According to TM, CoB in Pnma has an optical reflectance for 589 nm light of 61.30 %, a refractive index at 589 nm of 2.958, a k (589 nm) of 3.862, a refractive index at 193 nm of 2.100 and a k (193 nm) of 1.966.
According to LAK, CaAuBi in P6₃mc has an optical reflectance for 589 nm light of 53.63 %, a refractive index at 589 nm of 4.179, a k (589 nm) of 3.038, a refractive index at 193 nm of 1.020 and a k (193 nm) of 2.020.
According to GGA-PBEsol, Al₄GaN₄As in I4̄m2 has an optical reflectance for 589 nm light of 8.486 %, a refractive index at 589 nm of 1.789, a k (589 nm) of 0.202, a refractive index at 193 nm of 2.173 and a k (193 nm) of 2.130.
At the GGA-PBEsol level, ThRhAs in P4̄2m shows an optical reflectance for 589 nm light of 50.22 %, a refractive index at 589 nm of 3.949, a k (589 nm) of 2.690, a refractive index at 193 nm of 1.410 and a k (193 nm) of 2.619.